compound  space group  theory  heat of formation [eV atom⁻¹]
CrSbTe  Pca2₁  r2SCAN+rVV10  -0.27